Simulation summary

With r²SCAN, we obtain for interfacial Zn at coincident Ru(0001)/3C-SiC(111) (Si-terminated) (most compressed Ru site substituted (one solute per 0.76 nm²), 4:3 commensurate cells, misorientation 30°, SiC strains 1.4% and 1.4%) (remark: not checked against measurements; an idealized interface, with no sites tried inside the SiC) an E_seg vs. substitutional solute in bulk Ru (E_seg < 0: segregation favored) of 0.01 eV.

With r²SCAN, we obtain for interfacial P at coincident Ru(0001)/TaN(0001) (WC type, Ta-terminated) (on the most open Ru position, 1 solute per 1.01 nm², 16:13 surface-cell ratio, 13.9° in-plane rotation, TaN under 2.2% and 2.2% strain) (remark: not checked against measurements; an idealized interface, with no sites tried inside the TaN) an E_seg vs. substitutional solute in bulk Ru (E_seg < 0: segregation favored) of -0.69 eV.

Calculations on Ti at the coincidence interface of Ru(0001) with N-terminated TiN(111) (one solute atom per 1.01 nm², matched at 16:13 surface cells, rotated by 13.9°, TiN strained by 0.3% and 0.3%) with RPBE (remark: not checked against measurements; an idealized interface, with no sites tried inside the TiN) yield a minimum segregation energy over all sites, relative to a substitutional site in bulk Ru (negative if bound) of -2.07 eV.

With r²SCAN, we obtain for hcp-Ru STGB (10-13)[1-210] with Cl solute (on a Ru site at a distance of 3.6 Å from the grain boundary plane, 1 solute atom per 0.67 nm² of boundary) (remark: this method missed its lab check) an E_seg vs. substitutional solute in bulk Ru (E_seg < 0: segregation favored) of -0.13 eV.

With r²SCAN, we obtain for Mo at the coincidence interface of Ru(0001) with β-Si3N4(0001) (substituting on the most open Ru site, one solute atom per 1.58 nm², matched at 25:3 surface cells, rotated by 30°, Si3N4 strained by 2.6% and 2.6%) (remark: not checked against measurements; an idealized interface, with no sites tried inside the Si3N4) an E_seg vs. substitutional solute in bulk Ru (E_seg < 0: segregation favored) of -0.22 eV.

Calculations on interfacial Ti at coincident Ru(0001)/low-quartz SiO2(0001) (O-terminated) (solute on an Ru site 0.8 Å from the interface, one per 0.82 nm², 13:4 cell match, 13.9° rotation, SiO2 strain -0.9% and -0.9%) with r²SCAN (remark: not checked against measurements; an idealized interface, with no sites tried inside the SiO2; a lower, rearranged form isn't counted) yield an E_seg vs. substitutional solute in bulk Ru (E_seg < 0: segregation favored) of -2.39 eV.

With PBEsol, we obtain for Cu at the Ru(0001)/Ti(0001) coincidence interface (one solute per 1.01 nm² of interface, lattice-matched at 16:13 surface cells with a 13.9° twist, mismatch strain of 2.2% and 2.2% taken up by Ti) (remark: not checked against measurements; an idealized interface, with no sites tried inside the Ti) a minimum segregation energy over all sites, relative to a substitutional site in bulk Ru (negative if bound) of -0.62 eV.

Calculations on Zn at the coincidence interface of Ru(0001) with Al-terminated α-Al2O3(0001) (solute on an Ru site 1.0 Å from the interface, one per 0.76 nm², 3:1 cell match, 30° rotation, Al2O3 strain -1.6% and -1.6%) with r²SCAN (remark: not checked against measurements; an idealized interface, with no sites tried inside the Al2O3; the cell's two interfaces act on each other across the thin layer) yield an E_seg vs. substitutional solute in bulk Ru (E_seg < 0: segregation favored) of -0.84 eV.

Calculations on Ti at the coincidence boundary between Ru (0001) and hexagonal wurtzite AlN (000-1) terminated by N (solute on an Ru site 1.0 Å from the interface, one per 0.76 nm², 4:3 cell match, 30° rotation, AlN strain 0.5% and 0.5%) with r²SCAN (remark: not checked against measurements; an idealized interface, with no sites tried inside the AlN) yield an E_seg vs. substitutional solute in bulk Ru (E_seg < 0: segregation favored) of -0.78 eV.

With r²SCAN, we obtain for Cu at the coincidence interface of Ru(0001) with bcc Ta(110) (one solute per 0.76 nm² of interface, lattice-matched at 6:5 surface cells with a 19.5° twist, mismatch strain of 0.2% and -1.8% taken up by Ta) (remark: not checked against measurements; an idealized interface, with no sites tried inside the Ta) a minimum segregation energy over all sites, relative to a substitutional site in bulk Ru (negative if bound) of -0.51 eV.